First-principles data

## ZrTiSi₄(BH₄)₈F₁₆ [No. 21]
r2SCAN+rVV10 results
volume per atom: 11 Å³ per atom

## MgWO₄·H₂O [No. 15]
r²SCAN results
volume per atom: 12 Å³ per atom

## FeCr7N16 [P-6m2]
r2SCANh results
crystal density: 5.72 g/cm^3

## Ca₂ScRhO₆ [No. 14]
r²SCAN results
volume per atom: 12 Å³ per atom

## InGa₃(BO₃)₄(011̄8) slab [No. 148]
r2SCAN+rVV10 results
electron affinity (semilocal DFT): 3.62 eV
semilocal ionisation potential IP = E_vac − E_V: 8.24 eV

## LiCaAlN2 [P21/c]
DD-r2SCANH results
calculated band gap: 4.8 eV

## ZrSiSb [No. 139]
r²SCAN results
bulk modulus B_0: 109 GPa

## Hf₇Nb₂N₉ [No. 225]
PBEsol results
crystal density: 12.84 g/cm^3
decomposition energy ΔE_d (compound minus competing phases): 42 meV per atom
DOS(E_F): 0.35 per eV per atom

## Na₂SrAl₂SiO₄(PO₄)₂ [No. 142]
r²SCAN results
volume per atom: 10 Å³ per atom

## ErNiSi [No. 62]
r²SCAN results
remark: 4f moments left out
magnetic moment per atom: 0.0 μB/atom

## beta-NaGaO₂
r²SCAN results
ΔE_f: -2.1 eV/atom

## Mn₄GeSb [No. 99]
r²SCAN results
ΔE_f: -0.2 eV/atom

## Tl₃TaSe₄ [No. 217]
HSE06 results
calculated E_g (direct): 2.91 eV
bandgap calculated with spin–orbit coupling (SOC): 2.41 eV

## Pd₁₈P₂₃S₁₃ [No. 1]
r²SCAN results
shear modulus G: 30 GPa
Young's modulus E: 77 GPa

## Y₇ThN₈ [No. 225]
r²SCAN results
ΔE_f: -1.9 eV/atom

## Ti₄TaC₃N₂(110) slab [No. 139]
r²SCAN results
WF: 3.3 eV